gas-phase dissociative ionization e⁻ + CoCp(thf) → Co(thf) + Cp⁺ + 2 e⁻, thf: tetrahydrofuran
functional: B2GP-PLYP-D3(BJ)//ωB97X-D3(BJ)
remark: not checked against measurements
thermodynamic energy threshold E<sub>thr</sub> at 0 K: 11.91 eV

process e⁻ + Sb(C(CH3)3)Cl<sub>2</sub>(g) → SbCl<sub>2</sub>⁺(g) + C(CH3)3(g) + 2 e⁻
functional: r2SCAN-D4//ωB97X-D3(BJ)
remark: not checked against measurements
thermodynamic energy threshold E<sub>thr</sub> at 0 K: 10.29 eV

gas-phase dissociative ionization e⁻ + Ge(SMe)4 → Ge(SMe)3 + SMe⁺ (rearranged) + 2 e⁻
functional: PBE0-D3(BJ)//ωB97X-D3(BJ)
remark: not checked against measurements
thermodynamic energy threshold E<sub>thr</sub> at 0 K: 11.04 eV

gas-phase dissociative ionization e⁻ + AlMe2(iPr-amd) → AlMe2⁺ + iPr-amd + 2 e⁻, iPr-amd: N,N'-diisopropylacetamidinato
functional: ωB97M-V//ωB97X-D3(BJ)
remark: not checked against measurements
thermodynamic energy threshold E<sub>thr</sub> at 0 K: 11.32 eV

gas-phase ion-pair formation e⁻ + IrCp(vtms)(CO) → IrCp(CO)⁻ + SiMe3(vinyl)⁺ + e⁻, vtms: vinyltrimethylsilane
functional: ωB97M-V//ωB97X-D3(BJ)
remark: not checked against measurements
thermodynamic energy threshold E<sub>thr</sub> at 0 K: 10.26 eV

gas-phase ion-pair formation e⁻ + Ti(CH2tBu)Cl3 → TiCl3⁻ + CH2tBu⁺ (rearranged) + e⁻
functional: B2GP-PLYP-D3(BJ)//ωB97X-D3(BJ)
remark: not checked against measurements
thermodynamic energy threshold E<sub>thr</sub> at 0 K: 6.77 eV

gas-phase dissociative electron attachment e⁻ + CoEt(CO)4 → Co(CO)4⁻ + C2H5
functional: r2SCAN-D4//ωB97X-D3(BJ)
remark: not checked against measurements; the double hybrid and the other functionals disagree
thermodynamic energy threshold E<sub>thr</sub> at 0 K: -1.50 eV

gas-phase dissociative electron attachment e⁻ + MoCpCl(CO) → MoCp(CO)⁻ + Cl
functional: CCSD(T)//ωB97X-D3(BJ)
remark: not checked against measurements; some of this molecule's thresholds have a large triples correction; a ground state's spin is unsure
thermodynamic energy threshold E<sub>thr</sub> at 0 K: 3.67 eV

electron-induced ion-pair dissociation of gaseous Co(CF<sub>3</sub>)(CO)<sub>4</sub> into CO⁺ and Co(CF<sub>3</sub>)(CO)<sub>3</sub>⁻
functional: ωB97M-V//ωB97X-D3(BJ)
remark: not checked against measurements; the double hybrid and the other functionals disagree
thermodynamic energy threshold E<sub>thr</sub> at 0 K: 13.25 eV

gas-phase ion-pair formation e⁻ + Co(vtms)(CO)2(NO) → Co(vtms)(CO)2⁺ + NO⁻ + e⁻, vtms: vinyltrimethylsilane
functional: r2SCAN-D4//ωB97X-D3(BJ)
remark: not checked against measurements
thermodynamic energy threshold E<sub>thr</sub> at 0 K: 8.92 eV

gas-phase dissociative electron attachment e⁻ + InMe3(OMe2) → InMe2(OMe2) + CH3⁻
functional: CCSD(T)//ωB97X-D3(BJ)
remark: not checked against measurements
thermodynamic energy threshold E<sub>thr</sub> at 0 K: 2.78 eV

gas-phase dissociative ionization e⁻ + Pt(MeCp)Me2(NH2) → PtMe2(NH2) + MeCp⁺ + 2 e⁻
functional: r2SCAN-D4//ωB97X-D3(BJ)
remark: not checked against measurements; a ground state's spin is unsure
thermodynamic energy threshold E<sub>thr</sub> at 0 K: 10.19 eV